| Formula | Space group | System | Method | Remark | Result |
|---|---|---|---|---|---|
| orthorhombic Ba₃O₉PbTi₂ | Amm2, #38 | neutral O interstitial (Oᵢ), 30-atom supercell, referenced to the pure elements | HSE06 hybrid DFT | doubtful: it includes the strain energy of another functional's geometry | formation enthalpy 3.18 eV |
| tetragonal O₃SZn₄(100) slab | I4̄2m, #121 | 9.6 Å slab | HSE12s | - | calculated band-gap energy 1.14 eV |
| orthorhombic AgBa₆Mg₅ | Cmmm, #65 | - | N12 | - | density of electronic states g(E) within roughly 0.4 eV on either side of the Fermi level 0.970 states/eV per atom |
| cubic Cu₃O₄Y | Pm3̄n, #223 | neutral O interstitial (Oᵢ), 32-atom simulation cell | r2SCAN meta-GGA | - | density of electronic states g(E) within roughly 0.4 eV on either side of the Fermi level 0.384 states/eV per atom |
| tetragonal CaO₄Ru | I4₁/amd, #141 | neutral Ca interstitial (Caᵢ), 48-atom simulation cell | HSE06 hybrid DFT | - | calculated largest eigenvalue gap in the neighborhood of the Fermi level 1.520 eV; calculated ε(lowest unoccupied) − ε(highest occupied) 1.520 eV; total magnetic moment per cell 0.000 Bohr magnetons; maximum local spin moment 0.920 Bohr magnetons |
| tetragonal AuGa₂Pt₂(100) slab | P4/mbm, #127 | 14.8 Å slab | r²SCAN+D3(BJ)-ATM | - | density of electronic states g(E) within roughly 0.2 eV on either side of the Fermi level 0.246 states/eV per atom |
| monoclinic O₄RuZn(001) slab | P2/c, #13 | 7.5 Å slab | r2SCAN meta-GGA | - | surface energy σ 1.05 J/m² |
| PdSn2 | Fm-3m | neutral Sn vacancy, 24-atom cell | HSE06 hybrid DFT | - | density of electronic states g(E) within roughly 0.4 eV on either side of the Fermi level 0.354 states/eV per atom |
| hexagonal MoSe₈TaW₂ | P6̄m2, #187 | neutral missing Se atom (VSe) (site 2 of 4), 36-atom simulation cell | r2SCAN meta-GGA | - | density of electronic states g(E) within roughly 0.4 eV on either side of the Fermi level 0.214 states/eV per atom |
| orthorhombic In₂PdSc(001) slab | Cmcm, #63 | 7.3 Å slab | DFT-LDA | - | density of electronic states g(E) within roughly 0.2 eV on either side of the Fermi level 0.699 states/eV per atom |
| orthorhombic CrMg₃N₄ | Pmn2₁, #31 | C substituting for N (CN) (site 2 of 3), 1 out of 16 | r²SCAN+rVV10 | - | total magnetic moment per cell 1 Bohr magnetons; maximum local spin moment 0.366 Bohr magnetons |
| Au5AgZn4 | P4/mmm | (110) surface, 6.4 Å film | r2SCAN meta-GGA | - | density of electronic states g(E) within roughly 0.2 eV on either side of the Fermi level 0.293 states/eV per atom |